Calculated properties

Within PBEsol, LuCuMgAs2 [P3m1] is found to have a softest optical mode frequency at q = 0 (negative if unstable) of 81.71 cm-1. Within r2SCAN, Sr2ZrPt3Sb4 [P-4m2] (+2.4% biaxial strain in the (001) plane, other dimensions held) (remark: doubtful) is found to have a strain energy per atom of 15.49 meV per atom. Cs2TeCl4I2 [I4/m] was studied in PBEsol, where its θD from the mean sound velocity equals 113.7 K. TiCo4Cu [F-43m] (same cell size and shape as TiCo4Pt) was studied in MACE-MPA-0 (machine-learned potential), where its GH equals 68.23 GPa, its polycrystalline Young's modulus (Hill) equals 179.9 GPa, its single-crystal elastic constant C11 equals 235.9 GPa, its single-crystal elastic constant C12 equals 129.3 GPa, its single-crystal elastic constant C44 equals 80.48 GPa and its ν_VRH equals 0.318.